Calculations on the (01-12) surface plane of 57R-SiC in R3m (terminated by C (out of Si4C4) over SiC (out of Si3C3), a half-occupied layer of Si4C4, a half-occupied layer of Si4C4, Si4C4, Si3C3 (out of Si4C4) and Si3C3, from the bulk band edges) with r²SCAN yield an electron affinity of 3.77 eV. As measured, SiC (4H, P63mc) has an electron affinity of 3.2 eV. With r²SCAN, we obtain for the (001) surface plane of Ag2Mo2O7 in P-1 (terminated by Ag over O, from the bulk band edges) an electron affinity of 3.96 eV. Calculations on the (010) surface plane of Ir2S3 in Pbcn (terminated by S over 2 S, from the bulk band edges) with r²SCAN yield an electron affinity of 4.84 eV. Calculations on the (103) surface plane of SrSn2Se3 in Immm (terminated by SrSn2Se3 over SrSn2Se3, from the bulk band edges) with r2SCAN+rVV10 yield an electron affinity of 3.08 eV.